Simulation summary

Task: estimate the PBEsol result for MgCd2S3 (space group I-4m2, no. 119).
Answer: V/N 24.0 Å³ per atom

Q: What does r2SCAN+rVV10 give for Y2Sc2Se3S (space group Pm, no. 6) (-3% biaxial strain in the (001) plane)?
A: The V/N is 20.6 Å³ per atom.

Q: What does rMS-RPBEl give for V4WRu (space group P4/mmm)?
A: The V/N is 13.7 Å³ per atom.

Q: What does r2SCAN give for InAl2NP2 (space group I-4m2)?
A: The V/N is 17.8 Å³ per atom.